Computed values

YPaO4 (I41/amd, No. 141), neutral Li interstitial (Li(i)), 24-atom cell, from the pure elements / PBEsol / E_f 1.13 eV